Computed values

H_i in a melt-quenched a-InGaZnO4 model, dT/dt = -3 K/ps during the quench, simulation cell of 168 atoms, sample ID 7, Fermi level at the conduction band bottom, energies vs. ½H2
functional: r2SCAN
remark: a learned potential made the glass; the activation energy is too high, to judge by measurements
lowest formation energy plus long-range migration barrier (charge +1): 0.21 eV